Calculated properties

According to DFT (PBEsol), ordered Hf$_{0.5}$Ti$_{0.5}$O$_2$ [Pc] has a shortest Ti nearest-neighbour distance of 1.832 Å and a distance from Ti to its farthest first-shell neighbor of 2.172 Å.
According to DFT (PBEsol), ordered Hf$_{0.25}$Ti$_{0.75}$O$_2$ [C2/m] has a shortest Ti nearest-neighbour distance of 1.937 Å and a distance from Ti to its farthest first-shell neighbor of 2.013 Å.